First-principles data

| Formula | System | Functional | Remark | Nearest-neighbor distance from the molecule's Ta to inhibitor O [Å] | Ta height of the precursor above the pristine layer's top heavy atom [Å] | net QTAIM (Bader) charge of the adsorbed species [e] |
|---|---|---|---|---|---|---|
| amorphous SiO2 surface with an OH density of 4.1 nm⁻² | pentakis(dimethylamido)tantalum adsorbed on a full inhibitor layer of acetic acid (bound by AcOH + OH* → C2H3O2* + H2O; 3.4 per nm²), lateral cell area: 1.45 nm² | r²SCAN+rVV10 | one patch of a glass that a learned potential made; the slab has a lower form | 2.48 | 1.0 | 0.01 |